At the HSE level, C on O's site next to La on Al's site in α-Al2O3 [R-3c] (charge +1, spin 1/2, about C1 symmetry, nucleus: C with 1 O at 1.45 Å, 3 Al at 1.94 to 2.26 Å and 1 La at 2.38 Å, part of the defect and with the most spin) (remark: this charge is never the stable one) shows a smallest-magnitude principal value of the ¹³C hyperfine tensor of -6.26 MHz, a ¹³C hyperfine tensor eigenvalue with the second-largest absolute value of -10.9 MHz, a largest-magnitude principal component of the carbon-13 HFC tensor of 180 MHz and a core spin-polarisation contribution to the ¹³C Fermi contact term of -71.3 MHz.
According to HSE, Fe_Si in zincblende silicon carbide (3C polytype, charge 0, spin 2, about C3v symmetry, nucleus: C with 4 Si at 1.88 to 1.89 Å, 4.75 Å from the atom with the most spin, mean of 3 alike) (remark: may be spin-contaminated) has a smallest-magnitude principal value of the ¹³C hyperfine tensor of 0.94 MHz, a ¹³C hyperfine tensor eigenvalue with the second-largest absolute value of 0.98 MHz, a largest-magnitude principal component of the carbon-13 HFC tensor of 1.50 MHz and a core spin-polarisation contribution to the ¹³C Fermi contact term of 0.03 MHz.
At the HSE level, Be on C's site next to N on C's site in C [Fd-3m] (charge 0, spin 1/2, about Cs symmetry, nucleus: C with 4 C at 1.53 to 1.55 Å, 2.41 Å from the atom with the most spin) shows a smallest-magnitude principal value of the ¹³C hyperfine tensor of 13.2 MHz, a ¹³C hyperfine tensor eigenvalue with the second-largest absolute value of 13.6 MHz, a largest-magnitude principal component of the carbon-13 HFC tensor of 28.0 MHz and a core spin-polarisation contribution to the ¹³C Fermi contact term of -5.06 MHz.